At the LDA level, the (101) surface plane of Ge2Si in I41/amd (slab thickness 11.6 Å, H-passivated) shows an ionization energy of 4.51 eV.